First-principles data

compound & space group & case & theory & result \\
\hline
orthorhombic Cu2GeS3 (copper germanium sulfide) & Imm2 & -0.75% uniaxial strain along [010] & MACE-MPA-0 (machine-learned potential) & lowest q = 0 optical phonon frequency ν_opt (minus sign if imaginary) 71.02 cm-1 \\
monoclinic MgPb3Sn2Te6 & C2/m & - & PET-OMAD-S (machine-learned potential) & lowest q = 0 optical phonon frequency ν_opt (minus sign if imaginary) 28.24 cm-1 \\
D019 MoCo3 & - & - & PBEsol & lowest q = 0 optical phonon frequency ν_opt (minus sign if imaginary) 139.7 cm-1 \\
trigonal VTaP2 & P-3m1 & on the lattice of VWP2 & PET-OMat-S (machine-learned potential) & lowest q = 0 optical phonon frequency ν_opt (minus sign if imaginary) 196.6 cm-1 \\
rhombohedral Lu2BiSbO6 & R3 & -0.5% biaxial strain in the (0001) plane & PBEsol & lowest q = 0 optical phonon frequency ν_opt (minus sign if imaginary) 76.47 cm-1; ε_∞ (isotropic average) 5.166; long-wavelength refractive index n_∞ averaged over polarisation directions 2.273; Δn (n_e − n_o) -0.050 \\
trigonal HfMo2O8 (hafnium molybdate) & P-3m1 & -2.4% biaxial strain in the (0001) plane & r²SCAN+D3(BJ) & lowest q = 0 optical phonon frequency ν_opt (minus sign if imaginary) -38.12 cm-1 \\
BaCa3Zn2 & P4mm & - & PBEsol & lowest q = 0 optical phonon frequency ν_opt (minus sign if imaginary) 42.61 cm-1 \\
tetragonal WMo2Al & P4_2/mmc & - & EAM (force field) & lowest q = 0 optical phonon frequency ν_opt (minus sign if imaginary) 131.8 cm-1 \\
tetragonal PdAuAgIn & I-4m2 & - & HISS & lowest q = 0 optical phonon frequency ν_opt (minus sign if imaginary) 87.57 cm-1 \\
tetragonal Ni5Au & P4/mmm & - & r2SCAN & lowest q = 0 optical phonon frequency ν_opt (minus sign if imaginary) 74.51 cm-1 \\
cubic Cu3AsSe4 & P-43m & - & r2SCAN & lowest q = 0 optical phonon frequency ν_opt (minus sign if imaginary) 62.93 cm-1 \\
tetragonal LiSr2AgO4 & P4/mmm & +1.5% uniaxial strain along [001] & r2SCAN & lowest q = 0 optical phonon frequency ν_opt (minus sign if imaginary) 96.04 cm-1 \\